{"formula": "rhombohedral Be2F8KZn", "sg": "R-3", "xc": "r2SCAN meta-GGA", "atomic volume [Å³/atom]": 12.0}
{"formula": "monoclinic MgSe3Zn2", "sg": "Cc", "xc": "r2SCAN meta-GGA", "hole effective mass at 4° from the c* axis [m0]": 0.71, "hole eff. mass (b direction) [m0]": 0.93, "mh* (4° from a) [m0]": 0.95}
{"formula": "orthorhombic BiCoLa4Sb", "sg": "Cmcm", "xc": "r²SCAN+rVV10", "reflectivity (450 nm) [%]": 42, "reflectivity (550 nm) [%]": 41, "reflectivity (633 nm) [%]": 41, "reflectivity (650 nm) [%]": 41}
{"formula": "monoclinic ordered CuInTe1.5S0.5", "sg": "C2", "xc": "r²SCAN+SOC", "valence-band spin-orbit splitting ΔSO [eV]": 0.34, "spin-splitting energy ΔE (VB) [meV]": 49, "valence-band spin-splitting coefficient α [eV Å]": 1.6, "spin-orbit-induced spin splitting in the conduction band [meV]": 29, "conduction-band spin-splitting constant α [eV Å]": 1.5}
{"formula": "monoclinic PdS4Sn", "sg": "P2/m", "xc": "r²SCAN+rVV10", "energy above the hull (EAH) [meV atom⁻¹]": 54, "atomisation energy per atom [eV atom⁻¹]": 3.75, "crystallographic density Dx [g/cm3]": 4.57, "ΔEf with SOC [eV atom⁻¹]": -0.376}
{"formula": "hexagonal I2K4O9", "sg": "P63/mmc", "xc": "r2SCAN meta-GGA", "crystallographic density Dx [g/cm3]": 3.58, "experimental value": "I2K4O9 (phase not stated): density = 3.7 g/cm³ (298 K)"}
{"formula": "tetragonal Cu2SbTi", "sg": "P4/mmm", "xc": "r2SCAN meta-GGA", "real part of the dielectric function at 633 nm": 4.6, "ε2 at 633 nm": 18}
{"formula": "hexagonal Co2Ti", "sg": "P63/mmc", "xc": "r2SCAN meta-GGA", "lightness in the CIE L*a*b* color space": 80, "colour parameter a*": 1, "CIELAB b*": -1, "colour coordinate C* (CIELAB)": 1}
{"formula": "monoclinic Au2Ba4Mg3", "sg": "C2/m", "xc": "r2SCAN meta-GGA", "number of electrons in occupied 5p states per Ba atom": 6.0, "centroid of the occupied Ba 5p PDOS (EF = 0) [eV]": -14.42, "number of electrons in occupied 5d states per Au atom": 9.8, "centroid of the occupied Au 5d PDOS (EF = 0) [eV]": -4.71}
{"formula": "rhombohedral As2LaZr", "sg": "R-3m", "xc": "r2SCAN meta-GGA", "lightness in the CIE L*a*b* color space": 68, "colour parameter a*": -3, "CIELAB b*": 2, "colour coordinate C* (CIELAB)": 4}
{"formula": "Ba2ZnGe", "sg": "P21/m", "xc": "r2SCAN meta-GGA", "optical absorption per unit volume of a small spherical particle in water between 400 and 700 nm [μm²/μm³]": 19, "optical absorption per unit volume of a small spherical particle in water between 700 and 1350 nm [μm²/μm³]": 5.6}
{"formula": "monoclinic CrF5", "sg": "P21", "xc": "r²SCAN+U+rVV10", "effective mass of electrons [m0]": 23.00}
{"formula": "Mg10ZnIn6", "sg": "P-31m", "xc": "r2SCAN meta-GGA", "reflectivity (450 nm) [%]": 82, "reflectivity (550 nm) [%]": 82, "reflectivity (633 nm) [%]": 83, "reflectivity (650 nm) [%]": 83}
{"formula": "Ba5H4S2", "sg": "R-3m", "xc": "r²SCAN+rVV10", "mean Bader charge on barium atoms [e]": 1.28, "mean Bader charge on hydrogen atoms [e]": -0.81, "mean Bader charge on sulfur atoms [e]": -1.46}
{"formula": "rhombohedral C3N6Y2", "sg": "R-3c", "xc": "r2SCAN meta-GGA", "mean Bader charge on yttrium atoms [e]": 2.25, "mean Bader charge on carbon atoms [e]": 1.82, "mean Bader charge on nitrogen atoms [e]": -1.66}
{"formula": "monoclinic Bi14O36Se5", "sg": "C2", "xc": "r²SCAN+SOC", "bandgap (r2SCAN, SOC included) [eV]": 2.67}
{"formula": "trigonal Cl6Li2Te", "sg": "P-31m", "xc": "r²SCAN+rVV10", "shear modulus G [GPa]": 10.0, "E [GPa]": 25.2, "Poisson coefficient": 0.25, "crystallographic density Dx [g/cm3]": 2.84, "B [GPa]": 15.7, "A^U": 2.2}
{"formula": "hexagonal Cu4Hf3Sn2", "sg": "P-62m", "xc": "r2SCAN meta-GGA", "DOS(EF) [per eV per atom]": 0.35}
{"formula": "tetragonal BiGe2Sc5", "sg": "I4/mcm", "xc": "r2SCAN meta-GGA", "DOS at EF with SOC [per eV per atom]": 0.69}
{"formula": "monoclinic IrLaMg3", "sg": "P21/m", "xc": "r2SCAN meta-GGA", "ρλ figure of merit along the worst transport axis [×10⁻¹⁶ Ω m²]": 28.9}
{"formula": "monoclinic CsHgI3", "sg": "C2/m", "xc": "r²SCAN+rVV10", "mean Bader charge on cesium atoms [e]": 0.84, "mean Bader charge on mercury atoms [e]": 0.43, "mean Bader charge on iodine atoms [e]": -0.42}
{"formula": "trigonal Mg2O4Si", "sg": "P-3m1", "xc": "r2SCAN meta-GGA", "mean Bader charge on magnesium atoms [e]": 1.76, "mean Bader charge on silicon atoms [e]": 3.29, "mean Bader charge on oxygen atoms [e]": -1.71}
{"formula": "tetragonal LaPtY", "sg": "P4/nmm", "xc": "r2SCAN meta-GGA", "number of electrons in occupied 5d states per La atom": 2.3, "centroid of the occupied La 5d PDOS (EF = 0) [eV]": -1.45, "number of electrons in occupied 4f states per La atom": 0.1, "centroid of the occupied La 4f PDOS (EF = 0) [eV]": -2.14, "number of electrons in occupied 4d states per Y atom": 2.1, "centroid of the occupied Y 4d PDOS (EF = 0) [eV]": -2.08}
{"formula": "C6H6BrCdNO3", "sg": "P-1", "xc": "HSE06 hybrid DFT", "calculated smallest direct gap [eV]": 4.74, "calculated band gap with SOC [eV]": 4.72}
{"formula": "rhombohedral Au6MnZn12", "sg": "R-3", "xc": "r2SCAN meta-GGA", "Bader volume averaged over Mn sites [Å3]": 10.9, "Bader volume averaged over Au sites [Å3]": 20.9, "Bader volume averaged over Zn sites [Å3]": 13.4}
{"formula": "triclinic C8H10Cu2I3NO2", "sg": "P-1", "xc": "r²SCAN+rVV10", "calculated bandgap energy [eV]": 0.31}
{"formula": "C6H10O2S", "sg": "Pnma", "xc": "r²SCAN+rVV10", "effective mass of electrons [m0]": 2.20}
{"formula": "rhombohedral CrLuO6Sr3", "sg": "R-3c", "xc": "r²SCAN+U", "mean Cr spin magnetic moment including the spin polarization it induces [Bohr magnetons]": 3}
{"formula": "monoclinic AgF5Ir", "sg": "C2/c", "xc": "r2SCAN meta-GGA", "formation energy [eV atom⁻¹]": -1.56}
{"formula": "tetragonal FeGeLaN", "sg": "P4/nmm", "xc": "r2SCAN meta-GGA", "shear modulus G [GPa]": 62.6, "E [GPa]": 160, "Poisson coefficient": 0.28, "crystallographic density Dx [g/cm3]": 7.12, "B [GPa]": 121, "A^U": 0.43}
{"formula": "triclinic Ba2MoN3", "sg": "P-1", "xc": "r2SCAN meta-GGA", "second-order elastic constant C11 [GPa]": 105, "second-order elastic constant C12 [GPa]": 54.9, "second-order elastic constant C13 [GPa]": 49.2, "second-order elastic constant C22 [GPa]": 139, "second-order elastic constant C23 [GPa]": 58.1, "second-order elastic constant C33 [GPa]": 148}
{"formula": "monoclinic CeN4Tb2Y", "sg": "P2/m", "xc": "r2SCAN meta-GGA", "NN Ce–N separation [Å]": 2.47, "NN Tb–N separation [Å]": 2.47, "NN Y–N separation [Å]": 2.47}